According to r2SCAN, ScInN2 (I41/amd) has a formation energy of -1.0 eV/atom.